Simulation summary

Formula & Symmetry & Case & Theory & Remark & Result & observed \\
\hline
tetragonal Ag$_{2}$CuAsS$_{4}$ & I$\bar{4}$2m & - & DFT-LDA & without LO-TO splitting & ω$_{max}$(Γ) 333 cm-1 & - \\
trigonal LaMgNi$_{2}$Ga$_{2}$ & P$\bar{3}$m1 & external pressure of 3 GPa & BLYP & - & volume 18.5 Å³/atom & - \\
orthorhombic CdB$_{2}$C$_{2}$ & Pnnm & - & DFT (PBEsol) & - & volume 10.7 Å³/atom & - \\
tetragonal Rb$_{2}$AuH$_{5}$ & I4mm & (001) in-plane biaxial strain of +3.6% & r2SCAN meta-GGA & - & softest optical mode frequency at q = 0 (negative if unstable) 60.03 cm-1 & - \\
orthorhombic Y$_{2}$RuNiZn & Imm2 & (001) in-plane biaxial strain of +1% & MACE-MPA-0 (machine-learned potential) & - & volume 19.8 Å³/atom & - \\
orthorhombic V$_{3}$PtN & Pmmm & - & r2SCAN+SOC & - & volume 11.9 Å³/atom & - \\
K2SCl6 & Fm-3m & - & WC & - & volume 25.2 Å³/atom & - \\
monoclinic Na$_{2}$PdO$_{3}$ & C2/m & - & DFT (PBEsol) & - & compression modulus 101 GPa & - \\
rhombohedral Hf$_{2}$AlC & R$\bar{3}$m & - & PET-OMat-S (machine-learned potential) & - & volume 16.7 Å³/atom & - \\
monoclinic Mg$_{4}$ZrSnO$_{8}$ & P2/m & - & r2SCAN meta-GGA & - & volume 11.3 Å³/atom & - \\
orthorhombic Sn$_{2}$Sb$_{3}$As$_{3}$ & Fmm2 & - & BEEF-vdW & - & formation energy from the elements 0.02 eV/atom & - \\
orthorhombic ZrNbB$_{4}$ & Pmmm & superlattice, 1/1 stacking & WC & - & volume 9.6 Å³/atom & - \\
Ba2SrSc & P4mm & - & DFT (PBEsol) & - & Debye characteristic temperature from elastic data 145.4 K & - \\
tetragonal BaSrTi$_{2}$N$_{4}$ & I$\bar{4}$ & - & DFT (PBEsol) & - & calculated electronic band gap 2.06 eV & - \\
tetragonal LiZn$_{2}$AlSe$_{4}$ & I$\bar{4}$2m & - & HSE06 hybrid DFT & - & density 4.325 g/cm^3; average nearest-neighbor distance ⟨d$_{NN}$⟩ 2.431 Å; unit-cell parameter a 5.758 Å; c-axis length 11.13 Å; average distance from the Al site to its 4 nearest neighbors 2.395 Å & - \\
Ti$_{2}$AlN MAX phase & - & uniaxially strained by -2% along [1$\bar{1}$00] & HSE06 hybrid DFT & - & calculated electronic band gap 0.00 eV & unstrained Ti2AlN (MAX phase, P63/mmc): band gap = 0 eV (a metal, no gap) \\
trigonal SnVAsO$_{6}$ & P312 & - & TASK & not the ground state & calculated electronic band gap 0.00 eV & - \\
tetragonal Rb$_{2}$KTcO$_{4}$ & I$\bar{4}$ & - & r2SCAN meta-GGA & - & volume 20.1 Å³/atom & - \\
NaCl-type SiTe & - & - & r2SCAN+rVV10 & - & density 5.412 g/cm^3; average nearest-neighbor distance ⟨d$_{NN}$⟩ 2.880 Å; unit-cell parameter a 5.760 Å; minimum Si–neighbor distance d$_{min}$ 2.880 Å & - \\
Zr2Pt2GaAs & I-42d & - & DFT (PBEsol) & - & Debye characteristic temperature from elastic data 293.6 K & - \\
TaNbRu2 & Imma & - & TM & - & volume 15.7 Å³/atom & - \\
orthorhombic BaSi2 & Pnma & +0.5% uniaxial strain along [001] & DFT (PBEsol) & doubtful & direction-averaged optical dielectric constant 14.03; polarization-averaged long-wavelength refractive index 3.745 & - \\
monoclinic Au2 Ge1 S3 Te1 Zn1 & Cm, #8 & - & SevenNet-0 (machine-learned potential) & doubtful: it relaxed to a cell whose proportions differ from the given one's by over 8% & volume 25.5 Å³/atom & - \\
Ag2ZnSiS3Se & Cm & - & DFT (PBEsol) & - & volume 20.9 Å³/atom & - \\